Computed values

Calculations on MnNi7 (space group Fm-3m) (under biaxial strain of -2.25% in the (001) plane, other dimensions fixed) with r²SCAN yield a magnetic moment of 1.0 μB/atom.
Calculations on Fe3PbSn2 (space group P6/mmm) with PBEsol+SOC (remark: not the ground state) yield a magnetic moment of 0.9 μB/atom.
Calculations on AgCoSe2 (space group I-42d) with GGA-PBEsol yield a magnetic moment of 0.0 μB/atom.
Calculations on Sr2ScRuO6 (space group Fm-3m) with HSEsol (remark: not the ground state) yield a magnetic moment of 0.3 μB/atom.